First-principles data

[r2SCAN+rVV10] KSc(SO4)2 (space group C2/m), (001) surface: E_surf = 0.37 J/m^2
[DFT (r2SCAN)] cubic Sr2Si (110) surface (space group Fm-3m): E_surf = 0.59 J/m^2
[DFT (r2SCAN)] Sr4As2O (001) surface (space group I4/mmm): E_surf = 0.56 J/m^2
[DFT (r2SCAN)] FeCo4Ga (310) surface (space group C2/m): E_surf = 2.09 J/m^2